[DFT (r2SCAN)] orthorhombic Cs2CeO3 (Cmc21, No. 36): net magnetization = 0.00 Bohr magnetons per atom
[DFT (r2SCAN)] cubic Sc3Al5O12 (Ia-3d, No. 230): volumetric mass density = 3.86 g/cm^3, formation energy ΔEcp relative to the most competing phases = 26 meV/atom, E_coh per atom = 6.69 eV atom⁻¹
[DFT (r2SCAN)] triclinic Ba6Sr4V6O25 (P1, No. 1): bulk modulus = 49 GPa
[DFT (r2SCAN)] monoclinic Co4Ge3As (Pm, No. 6), (011) surface, slab: large: meta-GGA (r2SCAN) adsorption energy for *H = -0.42 eV, meta-GGA (r2SCAN) adsorption energy for *S = -1.23 eV, r²SCAN adsorption energy difference ΔE_H* − ΔE_S* = 0.81 eV
[r²SCAN+U+rVV10] monoclinic Ni(NO3)2 (nickel dinitrate) (C2/c, No. 15), (10-1) surface: surface energy γ = 0.39 J m⁻²
[hybrid DFT (HSE06)] triclinic NaLiBi2O6 (P-1, No. 2): net magnetization = 0.00 Bohr magnetons per atom
[r²SCAN+D4] rhombohedral Bi4AuTe3 (R-3m, No. 166): formation energy per atom = -0.16 eV atom⁻¹
[DFT (r2SCAN)] rhombohedral GdRu15RhGe15 (R3, No. 146), (02-21) surface: surface energy γ = 1.57 J m⁻²